Calculated properties

transition-state theory with Eckart tunneling on PBE0-D3(BJ)//ωB97X-D3(BJ) gives RhCl(PF₃)₂ + HCOOH → Rh(HCOO)(PF₃)₂ + HCl (gas-phase protonolysis) (remark: the same calculation in ωB97M-V missed its lab check on rates; overstated, as the saddle lies below the reactants) a log10 of the rate constant in cm³ molecule⁻¹ s⁻¹ (100 °C, high-pressure limit) of -11.6, a log10 of the rate constant in cm³ molecule⁻¹ s⁻¹ (200 °C, high-pressure limit) of -12.3, a log10 of the rate constant in cm³ molecule⁻¹ s⁻¹ (300 °C, high-pressure limit) of -12.8 and a log10 of the rate constant in cm³ molecule⁻¹ s⁻¹ (400 °C, high-pressure limit) of -13.0.
transition-state theory with Eckart tunneling on ωB97M-V//ωB97X-D3(BJ) predicts that the reaction Si(CH₃)₄(g) + Si₂H₆(g) → CH₃Si(CH₃)₂SiH₃(g) + SiH₃CH₃(g) (remark: not checked against measurements) has a log10 of the rate constant in cm³ molecule⁻¹ s⁻¹ (100 °C, high-pressure limit) of -63.5, a log10 of the rate constant in cm³ molecule⁻¹ s⁻¹ (200 °C, high-pressure limit) of -53.2, a log10 of the rate constant in cm³ molecule⁻¹ s⁻¹ (300 °C, high-pressure limit) of -46.4 and a log10 of the rate constant in cm³ molecule⁻¹ s⁻¹ (400 °C, high-pressure limit) of -41.6.
transition-state theory with Eckart tunneling on r2SCAN-D4//ωB97X-D3(BJ) gives the gas-phase ligand exchange Pt(CH3)2(cod) + Si2H6 → PtH(CH3)(cod) + CH3SiH2SiH3 (cod: 1,5-cyclooctadiene) (remark: not checked against measurements; part of the path wasn't followed, so the barrier may be higher) a log10 of the rate constant in cm³ molecule⁻¹ s⁻¹ (100 °C, high-pressure limit) of -23.9, a log10 of the rate constant in cm³ molecule⁻¹ s⁻¹ (200 °C, high-pressure limit) of -22.2, a log10 of the rate constant in cm³ molecule⁻¹ s⁻¹ (300 °C, high-pressure limit) of -21.0 and a log10 of the rate constant in cm³ molecule⁻¹ s⁻¹ (400 °C, high-pressure limit) of -20.2.
transition-state theory with Eckart tunneling on ωB97M-V//ωB97X-D3(BJ) gives the gas-phase silylation Ir(acac)(CO)2 + SiH4 → Ir(SiH3)(CO)2 + Hacac (Hacac: acetylacetone (enol), acac: acetylacetonate) (remark: not checked against measurements) a log10 of the rate constant in cm³ molecule⁻¹ s⁻¹ (100 °C, high-pressure limit) of -29.0, a log10 of the rate constant in cm³ molecule⁻¹ s⁻¹ (200 °C, high-pressure limit) of -25.4, a log10 of the rate constant in cm³ molecule⁻¹ s⁻¹ (300 °C, high-pressure limit) of -23.1 and a log10 of the rate constant in cm³ molecule⁻¹ s⁻¹ (400 °C, high-pressure limit) of -21.4.
transition-state theory with Eckart tunneling on ωB97M-V//ωB97X-D3(BJ) predicts that the gas-phase formation of AlH(CH₃)₂ and SiH₃SiH₂Cl from Al(CH₃)₂Cl and Si₂H₆ via ligand exchange (remark: not checked against measurements) has a log10 of the rate constant in cm³ molecule⁻¹ s⁻¹ (100 °C, high-pressure limit) of -26.0, a log10 of the rate constant in cm³ molecule⁻¹ s⁻¹ (200 °C, high-pressure limit) of -23.6, a log10 of the rate constant in cm³ molecule⁻¹ s⁻¹ (300 °C, high-pressure limit) of -22.0 and a log10 of the rate constant in cm³ molecule⁻¹ s⁻¹ (400 °C, high-pressure limit) of -20.8.
transition-state theory with Eckart tunneling on PBE0-D3(BJ)//ωB97X-D3(BJ) predicts that the gas-phase reaction Si(CH3)3(NHSi(CH3)3) + Si(NH2)4 → Si(CH3)3(NH2) + Si(CH3)3(NHSi(NH2)3) (second reactant: a molecular model of an amino group; surface modeled: silicon nitride) (remark: not checked against measurements; part of the path wasn't followed, so the barrier may be higher) has a log10 of the rate constant in cm³ molecule⁻¹ s⁻¹ (100 °C, high-pressure limit) of -34.3, a log10 of the rate constant in cm³ molecule⁻¹ s⁻¹ (200 °C, high-pressure limit) of -30.7, a log10 of the rate constant in cm³ molecule⁻¹ s⁻¹ (300 °C, high-pressure limit) of -28.4 and a log10 of the rate constant in cm³ molecule⁻¹ s⁻¹ (400 °C, high-pressure limit) of -26.7.
transition-state theory with Eckart tunneling on PW6B95-D3(BJ)//ωB97X-D3(BJ) gives the gas-phase abstraction Si(CH3)3(N(CH3)2) + H → Si(CH2)(CH3)2(N(CH3)2) + H2 a log10 of the rate constant in cm³ molecule⁻¹ s⁻¹ (100 °C, high-pressure limit) of -14.5, a log10 of the rate constant in cm³ molecule⁻¹ s⁻¹ (200 °C, high-pressure limit) of -13.8, a log10 of the rate constant in cm³ molecule⁻¹ s⁻¹ (300 °C, high-pressure limit) of -13.3 and a log10 of the rate constant in cm³ molecule⁻¹ s⁻¹ (400 °C, high-pressure limit) of -12.9.
transition-state theory with Eckart tunneling on ωB97M-V//ωB97X-D3(BJ) predicts that the gas-phase reaction Ru(EtCp)2 + SiH(NH2)3 → RuH(EtCp) + Si(NH2)3(cyclo[C(CH2CH3)CHCHCHCH]) (second reactant: a molecular model of a hydride on nitride; surface modeled: silicon nitride) (remark: not checked against measurements; in ωB97M-V at 300 °C it's limited by the products' separation, so only an upper bound; another of the model's groups binds in the highest saddle, which may lie too low) has a log10 of the rate constant in cm³ molecule⁻¹ s⁻¹ (100 °C, high-pressure limit) of -56.7, a log10 of the rate constant in cm³ molecule⁻¹ s⁻¹ (200 °C, high-pressure limit) of -46.2, a log10 of the rate constant in cm³ molecule⁻¹ s⁻¹ (300 °C, high-pressure limit) of -39.3 and a log10 of the rate constant in cm³ molecule⁻¹ s⁻¹ (400 °C, high-pressure limit) of -34.6.
transition-state theory with Eckart tunneling on PW6B95-D3(BJ)//ωB97X-D3(BJ) gives the gas-phase reaction Ru(dmbd)(CO)2 + Si(NH2)(OSiH3)3 → RuH(NHSi(OSiH3)3)(dmbd)(CO)2 (second reactant: a molecular model of an amino group on oxide; surface modeled: silicon oxynitride; dmbd: 2,3-dimethylbutadiene) (remark: not checked against measurements) a log10 of the rate constant in cm³ molecule⁻¹ s⁻¹ (100 °C, high-pressure limit) of -26.7, a log10 of the rate constant in cm³ molecule⁻¹ s⁻¹ (200 °C, high-pressure limit) of -24.9, a log10 of the rate constant in cm³ molecule⁻¹ s⁻¹ (300 °C, high-pressure limit) of -23.7 and a log10 of the rate constant in cm³ molecule⁻¹ s⁻¹ (400 °C, high-pressure limit) of -22.8.
transition-state theory with Eckart tunneling on r2SCAN-D4//ωB97X-D3(BJ) predicts that the formation of Mo(NH₂)₂Cl₄ from MoCl₄ and N₂H₄ by gas-phase oxidative addition (remark: the same calculation in ωB97M-V missed its lab check on rates; needs a change of spin, so may be far slower; may be far slower at low pressure) has a log10 of the rate constant in cm³ molecule⁻¹ s⁻¹ (100 °C, triplet path, high-pressure limit) of -15.5, a log10 of the rate constant in cm³ molecule⁻¹ s⁻¹ (200 °C, triplet path, high-pressure limit) of -15.3, a log10 of the rate constant in cm³ molecule⁻¹ s⁻¹ (300 °C, triplet path, high-pressure limit) of -15.0 and a log10 of the rate constant in cm³ molecule⁻¹ s⁻¹ (400 °C, triplet path, high-pressure limit) of -14.8.
transition-state theory with Eckart tunneling on r2SCAN-D4//ωB97X-D3(BJ) predicts that the gas-phase protolysis AlH(CH3)2 + HI → AlH(CH3)I + CH4 (remark: the same calculation in ωB97M-V missed its lab check on rates) has a log10 of the rate constant in cm³ molecule⁻¹ s⁻¹ (100 °C, high-pressure limit) of -11.8, a log10 of the rate constant in cm³ molecule⁻¹ s⁻¹ (200 °C, high-pressure limit) of -12.0, a log10 of the rate constant in cm³ molecule⁻¹ s⁻¹ (300 °C, high-pressure limit) of -12.1 and a log10 of the rate constant in cm³ molecule⁻¹ s⁻¹ (400 °C, high-pressure limit) of -12.1.
transition-state theory with Eckart tunneling on ωB97M-V//ωB97X-D3(BJ) predicts that the gas-phase formation of NbCl₄I and SiH₂ClI from NbCl₅ and SiH₂I₂ via ligand exchange (remark: not checked against measurements) has a log10 of the rate constant in cm³ molecule⁻¹ s⁻¹ (100 °C, high-pressure limit) of -25.1, a log10 of the rate constant in cm³ molecule⁻¹ s⁻¹ (200 °C, high-pressure limit) of -23.0, a log10 of the rate constant in cm³ molecule⁻¹ s⁻¹ (300 °C, high-pressure limit) of -21.7 and a log10 of the rate constant in cm³ molecule⁻¹ s⁻¹ (400 °C, high-pressure limit) of -20.7.
transition-state theory with Eckart tunneling on PBE0-D3(BJ)//ωB97X-D3(BJ) predicts that the gas-phase reaction SiCl(CH3)3 + cyclo[OSiH2OSiH2] → Si(CH3)3(OSiH2OSiH2Cl) (second reactant: a molecular model of a siloxane ring of two Si; surface modeled: silica) (remark: not checked against measurements) has a log10 of the rate constant in cm³ molecule⁻¹ s⁻¹ (100 °C, high-pressure limit) of -24.2, a log10 of the rate constant in cm³ molecule⁻¹ s⁻¹ (200 °C, high-pressure limit) of -22.2, a log10 of the rate constant in cm³ molecule⁻¹ s⁻¹ (300 °C, high-pressure limit) of -20.9 and a log10 of the rate constant in cm³ molecule⁻¹ s⁻¹ (400 °C, high-pressure limit) of -19.9.
transition-state theory with Eckart tunneling on PW6B95-D3(BJ)//ωB97X-D3(BJ) gives the gas-phase reaction WF6 + cyclo[NHSiH2NHSiH2] → W(NHSiH2NHSiH2F)F5 (second reactant: a molecular model of a silazane ring of two Si; surface modeled: silicon nitride) (remark: not checked against measurements; a structure keeps a stray imaginary mode; overstated, as the saddle lies below the reactants) a log10 of the rate constant in cm³ molecule⁻¹ s⁻¹ (100 °C, high-pressure limit) of -14.8, a log10 of the rate constant in cm³ molecule⁻¹ s⁻¹ (200 °C, high-pressure limit) of -14.9, a log10 of the rate constant in cm³ molecule⁻¹ s⁻¹ (300 °C, high-pressure limit) of -14.9 and a log10 of the rate constant in cm³ molecule⁻¹ s⁻¹ (400 °C, high-pressure limit) of -15.0.
transition-state theory with Eckart tunneling on PW6B95-D3(BJ)//ωB97X-D3(BJ) predicts that the abstraction reaction SiF₄ + H → SiF₃ + HF in the gas phase has a log10 of the rate constant in cm³ molecule⁻¹ s⁻¹ (100 °C, high-pressure limit) of -34.3, a log10 of the rate constant in cm³ molecule⁻¹ s⁻¹ (200 °C, high-pressure limit) of -29.1, a log10 of the rate constant in cm³ molecule⁻¹ s⁻¹ (300 °C, high-pressure limit) of -25.7 and a log10 of the rate constant in cm³ molecule⁻¹ s⁻¹ (400 °C, high-pressure limit) of -23.2.
transition-state theory with Eckart tunneling on PW6B95-D3(BJ)//ωB97X-D3(BJ) gives the gas-phase protolysis Al(CH3CH(CH3)O)(CH3)2 + HCOOH → Al(CH3CH(CH3)O)(HCOO)(CH3) + CH4 (remark: the same calculation in ωB97M-V missed its lab check on rates; overstated, as the saddle lies below the reactants) a log10 of the rate constant in cm³ molecule⁻¹ s⁻¹ (100 °C, high-pressure limit) of -9.4, a log10 of the rate constant in cm³ molecule⁻¹ s⁻¹ (200 °C, high-pressure limit) of -9.8, a log10 of the rate constant in cm³ molecule⁻¹ s⁻¹ (300 °C, high-pressure limit) of -10.7 and a log10 of the rate constant in cm³ molecule⁻¹ s⁻¹ (400 °C, high-pressure limit) of -11.4.